First-principles data

Crystal & Space group & Case & Theory & Remark & Result \\
\hline
ordered In$_{0.25}$Ga$_{0.75}$N & P6$_{3}$mc, #186 & $\mathrm{Ga_{In}}$ (q = 0) defect, 48-atom cell, from the pure elements & r2SCAN+rVV10 & doubtful: it includes the strain energy of another functional's geometry & formation enthalpy -1.08 eV \\
NaPb3 & Pm-3m & (111) surface, 8.4 Å film & r²SCAN & - & density of electronic states g(E) within roughly 0.2 eV on either side of the Fermi level 0.325 states/eV per atom \\
Ge3Sn3N8 & R-3m & Al substituting for Sn, 1 in 6 & r²SCAN & - & a-axis lattice constant 6.040 Å; c lattice constant 14.89 Å; average of the 6 shortest interatomic distances from the doping site 2.042 Å; change in average atomic volume -2.701 % \\
rhombohedral Sb & - & $\mathrm{H_{i}}$ (q = 0) defect, 32-atom cell & PBE & - & density of electronic states g(E) within roughly 0.4 eV on either side of the Fermi level 0.262 states/eV per atom \\
ordered Sb$_{2}$Se$_{1.5}$Te$_{1.5}$ & Cm, #8 & 2D sheet, 1 layer & r2SCAN+D3(BJ) & - & energy of cleavage 0.31 J/m² \\
MnGa (001) surface & P2$_{1}$3, #198 & 9.4 Å film & PBEsol & - & density of electronic states g(E) within roughly 0.2 eV on either side of the Fermi level 0.791 states/eV per atom; spin polarization near E$_{F}$ -37.99 %; maximum spin magnetic moment on a single atom 3.183 Bohr magnetons \\
3R-AgInO$_{2}$ & - & $\mathrm{Mg_{Ag}}$ defect, 1 in 7 & PBE+D3(BJ) & doubtful: it includes the strain energy of another functional's geometry & substitution energy -2.49 eV \\
ordered SnSe$_{1.75}$S$_{0.25}$ & P3m1, #156 & $\mathrm{Sb_{Se}}$ defect (site 3 of 3), 1 in 21 & rVV10 & - & substitution energy 1.18 eV \\